First-principles data

4H-SiC, P at the C position (site 2 of 2), 1/16 substitution by DFT (r2SCAN) (remark: doubtful) => ΔE_sub 3.20 eV
A15 Nb₃Al, Ir at the Al position, 1/8 substitution by DFT (r2SCAN) => ΔE_sub -1.37 eV
Mg₄Au₂Zn (R3̄m, #166), In at the Zn position, 1/7 substitution by PET-MAD-S 1.6 (machine-learned potential) => ΔE_sub 0.07 eV
MgLa₂Cu₄Si₃ (P4̄m2, #115), In at the Mg position, 1/4 substitution by BEEF-vdW (remark: doubtful: it includes the strain energy of another functional's geometry) => ΔE_sub -0.02 eV
HfTi₂VN₄ (P4mm, #99), Sn at the Ti position (site 1 of 2), 1/8 substitution by MS-B86bl (remark: doubtful: it includes the strain energy of another functional's geometry) => ΔE_sub 5.52 eV
BaMgAl₃ (I4̄m2, #119), In at the Mg position, 1/9 substitution by DFT (r2SCAN) => ΔE_sub -0.58 eV
Pd₃AgS₄ (P4₂/m, #84), B at the S position, 1/16 substitution by DFT (PBEsol) => ΔE_sub 2.43 eV
Cd₂Zn₂S₃Te (Pm, #6), Cu at the Zn position (next to 3 S and 1 Te), 1/8 substitution by PET-MAD-S 1.6 (machine-learned potential) => ΔE_sub 1.38 eV
SnTi₃O₇ (P2₁/m, #11), Ag at the Sn position, 1/4 substitution by DFT (PBEsol) => ΔE_sub 2.26 eV
Rh2O3 (Pbcn), S substituting for O (site 1 of 2), 1 in 24 by hybrid DFT (HSE06) => ΔE_sub 1.90 eV
B2 RhIn, Bi at the In position, 1/16 substitution by hybrid DFT (HSE06) (remark: doubtful: it includes the strain energy of another functional's geometry) => ΔE_sub 2.18 eV
Si5C (P2/m), B substituting for C, 1 in 4 by DFT (r2SCAN) => ΔE_sub -1.13 eV
ordered InTe₀.₂₅S₀.₇₅ (Pm, #6), Sb at the Te position, 1/4 substitution by DFT (PBEsol) => ΔE_sub 1.24 eV
BaPt3Cu2 (P6/mmm), Rb substituting for Ba, 1 in 6 by DFT (PBEsol) (remark: doubtful) => ΔE_sub 2.72 eV
L12 TiAl3 (Pm-3m), V substituting for Ti, 1 in 8 by SevenNet-0 (machine-learned potential) => ΔE_sub 0.82 eV
BaCoGa₄ (Pmma, #51), Ni at the Co position, 1/4 substitution by DFT-LDA (remark: doubtful: it includes the strain energy of another functional's geometry) => ΔE_sub -0.20 eV
AgHg₂GaSe₄ (I4̄2m, #121), Bi at the Hg position, 1/8 substitution by DFT (r2SCAN) (remark: doubtful) => ΔE_sub 1.00 eV
ordered Sc₀.₅In₀.₅N (R3m, #160), S at the N position (site 2 of 8), 1/24 substitution by DFT (r2SCAN) => ΔE_sub 0.83 eV
BaZnP₂O₇ (P1̄, #2), Sr at the Ba position, 1/4 substitution by MACE-MPA-0 (machine-learned potential) => ΔE_sub 0.20 eV
VCo2Pt (P4/mmm), Mn substituting for Co, 1 in 16 by DFT (PBEsol) (remark: doubtful) => ΔE_sub 0.08 eV
Nb₆C₃N (R3, #146), P at the C position (site 1 of 3), 1/12 substitution by DFT (PBEsol) => ΔE_sub 1.04 eV
rutile SnO2 (P42/mnm), Mg substituting for Sn, 1 in 8 by LAK (remark: doubtful: it includes the strain energy of another functional's geometry) => ΔE_sub 2.61 eV
MgBi₂O₆ (P4₂/mnm, #136), Ta at the Bi position, 1/8 substitution by WC (remark: doubtful: it includes the strain energy of another functional's geometry) => ΔE_sub -7.01 eV
Hf₃Sn₂S₂Se₈ (P3̄m1, #164), Pb at the Sn position, 1/6 substitution by DFT (r2SCAN) (remark: doubtful: it includes the strain energy of another functional's geometry) => ΔE_sub 1.13 eV
CrTi₂NbN₄ (P2/m, #10), Hf at the Nb position, 1/4 substitution by r2SCAN+rVV10 (remark: doubtful: it includes the strain energy of another functional's geometry) => ΔE_sub -1.63 eV
Zr₅Sn₃ (P6₃/mcm, #193), Sb at the Sn position, 1/12 substitution by DFT (PBEsol) => ΔE_sub -0.39 eV
fluorite-type CoSi2 (Fm-3m), Rh substituting for Si, 1 in 16 by hybrid DFT (HSE06) => ΔE_sub 0.78 eV
A15 V₃Ge (Pm3̄n, #223), Sn at the vanadium position, 1/24 substitution by DFT (r2SCAN) => ΔE_sub 1.29 eV
Zn₂SiO₄ phase II, H at the O position, 1/16 substitution by hybrid DFT (HSE06) => ΔE_sub 5.81 eV
La2Rh3CuAl4 (P-4m2), Pt substituting for Rh (4-fold site), 1 in 12 by hybrid DFT (HSE06) => ΔE_sub -0.50 eV
Hf2WAl3 (R-3m), Si substituting for Al, 1 in 12 by hybrid DFT (HSE06) => ΔE_sub -0.17 eV
K2CoS2 (Ibam), Rb substituting for K, 1 in 12 by DFT (r2SCAN) (remark: not the ground state) => ΔE_sub 0.04 eV